Calculated properties

| Compound | Space group | Case | Theory | Work function [eV] |
|---|---|---|---|---|
| tantalum tin selenide (TaSnSe$_4$) | P2/m, no. 10 | 2D sheet, 1L | r2SCAN+rVV10 | 5.4 |
| IrO2 | - | (100) film, about 11 Å thick, with Se for the outermost O | PBE | 4.9 |